First-principles data

With r²SCAN+rVV10, we obtain for Ca3Mg5Cu2P6 (P3m1) a density of 2.97 g/cm³, an energy above competing phases of 38 meV/atom and a cohesive energy of 3.80 eV/atom.
Calculations on Si: silicon with 3 P added and 4 Si removed, in charge state +1, structure 8b0b0e with our DFT code (PBEsol) yield an energy from the start of 0.27 eV.
With r²SCAN, we obtain for TmBO3 (C2/c) a formation energy of -3.43 eV per atom.
With r²SCAN, we obtain for MoSe2: monolayer MoSe2 with 3 O and 1 H added, and 1 Se removed, structure 0e8b10 an energy from the start of -5.06 eV.
With r²SCAN, we obtain for CaThSc2Si2 (P4/nmm) a density of 4.79 g/cm³, an energy above competing phases of 60 meV/atom, a cohesive energy of 4.83 eV/atom and a states at Fermi level of 0.68 per eV per atom.
Calculations on CoAlO3 (R-3) with r²SCAN+U yield a volume of 8.5 Å³ per atom.
Calculations on Tl2Zn3Se4 (Amm2) with r²SCAN+rVV10 yield a density of 6.68 g/cm³ and a cohesive energy of 2.93 eV/atom.
With r²SCAN, we obtain for ErAl3C3 (P63/mmc) a volume of 12.3 Å³ per atom.
With PET-MAD, we obtain for a (11-21) slab of ThIrIn (P-62m) an adsorption energy of whole CH4 by a learned potential, which relaxed the structures of -0.46 eV and an energy of CH4's fragments side by side by a learned potential, which relaxed the structures of -0.15 eV.
With r²SCAN+D4, we obtain for the (0001) surface of TiNF (R-3m) an ionization energy of 9.27 eV.
With Quantum ESPRESSO (PBE), we obtain for a 10-µm-thick 3C-C drift layer doped to 5 × 10¹⁶ cm⁻³ a breakdown voltage of 437 V, a peak field at breakdown of 3.70 MV/cm and a holes' ionisation threshold of 6.30 eV.
Calculations on ErRh2B2C (I4/mmm) with r²SCAN yield a volume of 12.1 Å³ per atom.
With Quantum ESPRESSO (PBE, equivalent core), we obtain for a dimerized surface with H–Si–CH2–Si–F units a Si 2p shift of the right atom of 1.44 eV.
Calculations on Pr2Ir6B4H (Amm2) (non-spin-polarized) with r²SCAN yield a formation energy of -0.59 eV per atom.
Calculations on Sr3Sc2O5Br2 (I4/mmm) with r²SCAN+rVV10 yield a density of 4.71 g/cm³, an energy above competing phases of 1 meV/atom and a cohesive energy of 5.93 eV/atom.
With r²SCAN, we obtain for InGeAsO6 (P312) a formation energy of -1.69 eV per atom.